When TiAlSb2 (space group P-4m2) is calculated with WC, the volume is 30 Å³ per atom.
We ran DFT (PBEsol) on B2 RuGa (space group Pm-3m) (remark: without LO-TO splitting) and found that its highest zone-center phonon is 223 cm⁻¹.